Simulation summary

We ran DFT (PBEsol) on W4Ti3 [R3m, rhombohedral] and found that its lowest optical phonon at the zone centre (negative if imaginary) is 112.5 cm⁻¹, its resistivity from phonons at 300 K (in the basal plane) is 29.31 μΩ cm, its resistivity from phonons at 300 K (along c) is 30.37 μΩ cm, its electron-phonon coupling constant λ is 0.562 and its electrons' mean free path at 300 K is 3.772 nm.
When B2 cesium iodide (pressurized to 0.5 GPa) is calculated with PET-OMAD-S (machine-learned potential), the longitudinal speed of sound in a polycrystal is 2.354 km/s, the transverse speed of sound in a polycrystal is 1.356 km/s and the elastic Debye temperature is 127.0 K. In experiments on CsI (CsCl type, Pm-3m) at ambient pressure, the longitudinal speed of sound is 2.225 km/s (286 K, Hill average from single-crystal constants, ultrasonic pulse) and the transverse speed of sound is 1.276 km/s (286 K, Hill average from single-crystal constants, ultrasonic pulse). In experiments on CsI (Pm-3m) at ambient pressure, the Debye temperature is 124 K (single crystal).
When HfZrCu [P4/mmm] is calculated with DFT (r2SCAN), the phonon-limited resistivity at 300 K is 35.3 μΩ cm.
We ran DFT (PBEsol) on CuHgGaTe3 [Cm, monoclinic] and found that its volume is 29.1 Å³/atom.